Compound & Symmetry & System & Method & Result \\
\hline
silicon carbodiimide nitride & #41 & B$_\text{Si}$ & DFT-HSE06 & shortest B–N separation, defect charge 0 1.48 Å; off-center displacement of B (charge state 0) 0.66 Å; shortest B–N separation, defect charge -1 1.56 Å; off-center displacement of B (charge state -1) 0.06 Å \\
wurtzite aluminium nitride & #186 & B$_\text{i}$ & DD-RSH-CAM & shortest B–N separation, defect charge +3 1.48 Å; shortest B–N separation, defect charge +2 1.59 Å; shortest B–N separation, defect charge +1 1.28 Å; shortest B–N separation, defect charge 0 1.34 Å; shortest B–N separation, defect charge -1 1.40 Å; shortest B–N separation, defect charge -2 1.46 Å \\
Ta3N5 & Cmcm & B on N's site, on the 4c site with 4 Ta neighbours at a mean 2.14 Å & DD-RSH-CAM & shortest B–N separation, defect charge 0 1.44 Å; off-center displacement of B (charge state 0) 2.20 Å \\